* Y adatom on Rh(110): transition-state theory on PBEsol (remark: the same calculation in r2SCAN+rVV10 missed its lab check on barriers) rate per path of hopping in the easiest direction (25 °C) 2.4e+10 s⁻¹, rate per path of hopping in the easiest direction (100 °C) 5.3e+10 s⁻¹
* F adatom on Mg(0001): transition-state theory on RPBE with r2SCAN+rVV10's prefactor (remark: the same calculation in r2SCAN+rVV10 missed its lab check on barriers) rate per path of hopping in the easiest direction (25 °C) 4.4e+09 s⁻¹, rate per path of hopping in the easiest direction (100 °C) 1.7e+10 s⁻¹, rate per path of hopping in the easiest direction (250 °C) 8.3e+10 s⁻¹
* a single Pt adatom on Ru(0001) under 1.5% of biaxial tension: transition-state theory on r2SCAN+rVV10 (remark: not checked against measurements) rate per path of hopping in the easiest direction (25 °C) 1e+06 s⁻¹, rate per path of hopping in the easiest direction (100 °C) 1.9e+07 s⁻¹, rate per path of hopping in the easiest direction (250 °C) 5.3e+08 s⁻¹, rate per path of hopping in the easiest direction (400 °C) 3.4e+09 s⁻¹
* single manganese adatom on titanium (0001) subjected to 3% in-plane biaxial compression: transition-state theory on PBEsol (remark: not checked against measurements; the search for paths was incomplete; the adatom is metastable, as it's lower once it enters or rearranges the surface; probably depends on the cell's size; functionals disagree on its spin; the clean slab's structure differs between functionals; only a scale, as the barrier is under 3 kT) rate per path of hopping in the easiest direction (400 °C) 3.5e+11 s⁻¹
* lone Y adatom on the bare (001) facet of tetragonal W2N (isotypic with β-Mo2N): transition-state theory on rev-vdW-DF2 (remark: the same calculation in r2SCAN+rVV10 missed its lab check on barriers; the surface is metastable, as it has a lower form) rate per path of hopping in the easiest direction (25 °C) 1.1 s⁻¹, rate per path of hopping in the easiest direction (100 °C) 310 s⁻¹, rate per path of hopping in the easiest direction (250 °C) 200000 s⁻¹, rate per path of hopping in the easiest direction (400 °C) 6.9e+06 s⁻¹
* Zn adatom on Ta(100): transition-state theory on RPBE with r2SCAN+rVV10's prefactor (remark: the same calculation in r2SCAN+rVV10 missed its lab check on barriers) rate per path of hopping in the easiest direction (25 °C) 280000 s⁻¹, rate per path of hopping in the easiest direction (100 °C) 8.1e+06 s⁻¹, rate per path of hopping in the easiest direction (250 °C) 3.8e+08 s⁻¹, rate per path of hopping in the easiest direction (400 °C) 3.2e+09 s⁻¹
* single copper adatom on the (111) surface of platinum with quarter-monolayer carbon coverage: transition-state theory on r2SCAN+rVV10 (remark: not checked against measurements; a lower route may have been missed; the program warned about an electronic state; the added element's arrangement is assumed) rate per path of hopping in the easiest direction (25 °C) 15000 s⁻¹, rate per path of hopping in the easiest direction (100 °C) 710000 s⁻¹, rate per path of hopping in the easiest direction (250 °C) 6e+07 s⁻¹, rate per path of hopping in the easiest direction (400 °C) 7e+08 s⁻¹
* Au adatom on Ag(100): transition-state theory on RPBE with r2SCAN+rVV10's prefactor (remark: the same calculation in r2SCAN+rVV10 missed its lab check on barriers) rate per path of hopping in the easiest direction (25 °C) 17000 s⁻¹, rate per path of hopping in the easiest direction (100 °C) 700000 s⁻¹, rate per path of hopping in the easiest direction (250 °C) 5e+07 s⁻¹, rate per path of hopping in the easiest direction (400 °C) 5.3e+08 s⁻¹
* adsorbed Re monomer on the clean (001) surface of beta-Mo2N: transition-state theory on rev-vdW-DF2 (remark: the same calculation in r2SCAN+rVV10 missed its lab check on barriers; the adatom is metastable, as it's lower once it enters or rearranges the surface; functionals disagree on its spin) rate per path of hopping in the easiest direction (25 °C) 5.9e-08 s⁻¹, rate per path of hopping in the easiest direction (100 °C) 0.00043 s⁻¹, rate per path of hopping in the easiest direction (250 °C) 11 s⁻¹, rate per path of hopping in the easiest direction (400 °C) 3100 s⁻¹
* S adatom on W(110): transition-state theory on r2SCAN+rVV10 (remark: this method missed its lab check on barriers) rate per path of hopping in the easiest direction (25 °C) 0.41 s⁻¹, rate per path of hopping in the easiest direction (100 °C) 140 s⁻¹, rate per path of hopping in the easiest direction (250 °C) 110000 s⁻¹, rate per path of hopping in the easiest direction (400 °C) 4.3e+06 s⁻¹
* single sodium adatom supported on monolayer ZrS2 in the 1T phase: transition-state theory on rev-vdW-DF2 with r2SCAN+rVV10's prefactor (remark: the same calculation in r2SCAN+rVV10 missed its lab check on barriers) rate per path of hopping in the easiest direction (25 °C) 2e+10 s⁻¹, rate per path of hopping in the easiest direction (100 °C) 5.4e+10 s⁻¹
* single Ru adatom on bare rutile TiO2(110): transition-state theory on HSE06//r2SCAN+rVV10 with r2SCAN+rVV10's prefactor (remark: the same calculation in r2SCAN+rVV10 missed its lab check on barriers; the adatom is metastable, as it's lower once it enters or rearranges the surface; assumes that the spin changes freely along the path; depends on the slab's thickness) rate per path of hopping in the easiest direction (25 °C) 8e+09 s⁻¹, rate per path of hopping in the easiest direction (100 °C) 3e+10 s⁻¹, rate per path of hopping in the easiest direction (250 °C) 1.3e+11 s⁻¹